DFT results

Task: estimate the r2SCAN+U result for trigonal In4O9Sc2 (P-3c1, No. 165).
Answer: net magnetic moment μ 0.0 μB per atom

Task: estimate the r²SCAN result for gamma-eucryptite (AlLiO4Si) (Pc, No. 7).
Answer: net magnetic moment μ 0.0 μB per atom

Task: estimate the r2SCAN+rVV10 result for cubic BiCHo3 (Pm-3m, No. 221) (remark: 4f moments left out).
Answer: net magnetic moment μ 0.0 μB per atom

Q: What does r²SCAN give for rhombohedral Mn3O7Zn (R-3, No. 148) (remark: the magnetic order is undecided)?
A: The net magnetic moment μ is 0.8 μB per atom.

Task: estimate the r²SCAN result for rhombohedral Rh3Te8 (R-3, No. 148).
Answer: net magnetic moment μ 0.0 μB per atom

Task: estimate the r²SCAN result for hexagonal BaCu3Ni2 (P6/mmm, No. 191).
Answer: net magnetic moment μ 0.0 μB per atom

Task: estimate the r²SCAN result for triclinic Fe4Ni3 (P-1, No. 2).
Answer: net magnetic moment μ 1.9 μB per atom

Task: estimate the r2SCAN+rVV10 result for CaRhIn (Pnma).
Answer: net magnetic moment μ 0.0 μB per atom

Q: What does r²SCAN give for Li5BiO5 (C2/m)?
A: The net magnetic moment μ is 0.0 μB per atom.

Task: estimate the r2SCAN+rVV10 result for rhombohedral Al2Ba2Li15 (R-3m, No. 166).
Answer: net magnetic moment μ 0.0 μB per atom

Task: estimate the r²SCAN result for trigonal Ag3Sb2Sr (P-3m1, No. 164).
Answer: net magnetic moment μ 0.0 μB per atom

Task: estimate the r²SCAN result for monoclinic AsS3Sc6 (C2/m, No. 12).
Answer: net magnetic moment μ 0.0 μB per atom

Q: What does r2SCAN+rVV10 give for monoclinic Ag2Cd3Cl8 (C2/m, No. 12)?
A: The net magnetic moment μ is 0.0 μB per atom.

Task: estimate the rev-vdW-DF2 result for cubic F64MoSi15 (P-43m, No. 215) (remark: the magnetic order is undecided).
Answer: net magnetic moment μ 0.0 μB per atom

Task: estimate the r²SCAN result for cubic AlCu2Sc (Fm-3m, No. 225).
Answer: net magnetic moment μ 0.0 μB per atom

Q: What does r²SCAN give for Y5Zn2 (C2/c) (remark: the magnetic order is undecided)?
A: The net magnetic moment μ is 0.1 μB per atom.

Q: What does r²SCAN give for tetragonal AlAu2GeLa (P4/nmm, No. 129)?
A: The net magnetic moment μ is 0.0 μB per atom.

Q: What does r²SCAN give for tetragonal Ca2Nb8O11 (I4/mmm, No. 139)?
A: The net magnetic moment μ is 0.0 μB per atom.

Q: What does r2SCANh give for monoclinic Be7Cd16O24Zn (Pm, No. 6)?
A: The net magnetic moment μ is 0.0 μB per atom.

Q: What does r²SCAN give for monoclinic Ag2Ba3S4 (C2/m, No. 12)?
A: The net magnetic moment μ is 0.0 μB per atom.

Task: estimate the PBEsol result for tetragonal Ga2NY4 (I4/mmm, No. 139).
Answer: net magnetic moment μ 0.0 μB per atom

Task: estimate the r²SCAN result for Ti2C (P42/mnm).
Answer: net magnetic moment μ 0.0 μB per atom

Task: estimate the r²SCAN result for rhombohedral Ba9O24Sc2Si6 (R-3, No. 148).
Answer: net magnetic moment μ 0.0 μB per atom

Q: What does r²SCAN give for tetragonal FeMn2 (I4/mmm, No. 139)?
A: The net magnetic moment μ is 0.0 μB per atom.